Computed values

When SrPd2CuGa4 (space group R-3m) is calculated with r²SCAN, the spectral width of the indefinite-permittivity range is 0.00 eV and the average interband dielectric loss factor ε″ over the 800–2500 nm band is 25.
When monoclinic Ca3NiCu3 (space group C2/m) is calculated with r²SCAN, the principal EFG component Vzz at the Ni site is 1.17 ×10²¹ V/m², the (Vxx − Vyy)/Vzz at the Ni site is 0.16, the size of the Ni NMR quadrupolar coupling CQ is 4.57 MHz and the highest-frequency Ni NQR line is 2.30 MHz.